Calculated properties

According to r2SCAN+rVV10, Zn3BeSe4 in P-43m has a net magnetic moment of 0.0 μB per atom.

According to r²SCAN, cubic trizinc dinitride has a net magnetic moment of 0.0 μB per atom.

According to r2SCAN+U, monoclinic iron orthoniobate in P2/c, monoclinic has a net magnetic moment of 0.0 μB per atom.

At the r²SCAN level, NaSc2Se3 in P-3m1 shows a net magnetic moment of 0.0 μB per atom.